First-principles data

Compound  Symmetry  Case  Theory  Remark  Formation energy E_f [eV]
CdCaSi₂O₆  C2/c, #15  neutral Cd-site vacancy, pure-element reservoirs, 40-atom supercell  r2SCAN+rVV10  doubtful: it includes the strain energy of another functional's geometry  6.52
ordered YSc₁.₅In₀.₅N₃  Cm, #8  neutral N self-interstitial, pure-element reservoirs, 24-atom supercell  BLYP  doubtful: it includes the strain energy of another functional's geometry  3.35